DFT (PBEsol) gives WNb3HfC5 [R3m, rhombohedral] ((0001) plane strained biaxially by +1%, remaining dimensions unchanged) a mean distance to the nearest neighbour of 2.227 Å, a shortest distance from C to its first shell of neighbours of 2.176 Å and a longest distance from C to its first shell of neighbours of 2.292 Å.

DFT (PBEsol) gives BAl3P2As2 [Pmm2] a hole mass (harmonic mean over directions) of 0.285 m_e.